DFT results

With DFT (LDA), we obtain for an antiparallel bilayer of GaSe-type AlSe on ZrS2 sliding from AbC AccA to AbC BaaB stacking (stacking written from the bottom layer up, anion sites capitalized, lattice mismatch fully accommodated by strain) (remark: not checked against measurements) an in-plane lattice parameter a of 3.651 Å, a change in the electrostatic potential discontinuity, top-side minus bottom-side vacuum of -87.7 mV, a switchable 2D polarisation (half the magnitude of the change in vertical dipole per unit area) of 0.388 pC/m, an E_barrier for interlayer sliding out of AbC AccA stacking of 24.84 meV per unit cell, a sliding energy barrier per unit area out of AbC AccA stacking of 2.151 meV/Å^2 and an energy barrier to sliding out of AbC BaaB stacking of 2.99 meV per unit cell.
With r2SCAN+rVV10, we obtain for a bilayer of GaSe-type Ga2SSe (S-Ga-Ga-Se from the bottom) on H-MoTe2 sliding from AbA BccB to AbA CaaC stacking (stacking written from the bottom layer up, anion sites capitalized, lattice mismatch fully accommodated by strain) (remark: not checked against measurements) an in-plane lattice parameter a of 3.600 Å, a biaxial strain of the H-MoTe2 layer of 1.8 %, a biaxial strain of the GaSe-type Ga2SSe (S-Ga-Ga-Se from the bottom) layer of -1.76 %, a magnitude of the electrostatic potential step across a lone GaSe-type Ga2SSe layer on this lattice of 0.215 V, a change in the electrostatic potential discontinuity, top-side minus bottom-side vacuum of 55.6 mV and a switchable 2D polarisation (half the magnitude of the change in vertical dipole per unit area) of 0.246 pC/m.
Calculations on WSSe bilayer undergoing AbA BcB → AbA CaC interlayer sliding, layers S-W-Se (lower) and Se-W-S (upper) counted from the bottom (under +4% biaxial strain, stacking listed bottom to top, anions in uppercase) with r2SCAN+rVV10 (remark: not checked against measurements) yield a lattice constant (fixed at the monolayer value under this strain) of 3.366 Å, a magnitude of the electrostatic potential step across a lone WSSe layer on this lattice of 0.675 V, a change in the electrostatic potential discontinuity, top-side minus bottom-side vacuum of 97.7 mV, a switchable 2D polarisation (half the magnitude of the change in vertical dipole per unit area) of 0.433 pC/m, an interlayer cohesive energy of 20.20 meV/Å^2 and a barrier to relative in-plane translation of the layers of 15.27 meV per unit cell.
Calculations on a bilayer of α-In2Se3-type Ga2Te3 (fourfold side down) sliding from AbBcA BaAcB to AbBcA CbBaC stacking (sites labeled bottom to top, uppercase for anions and lowercase for cations) with optB86b-vdW (remark: not checked against measurements; a layer's own planes slip at some shifts, so it may keep its form only by symmetry) yield a cell parameter a (kept at the isolated-layer value) of 4.109 Å.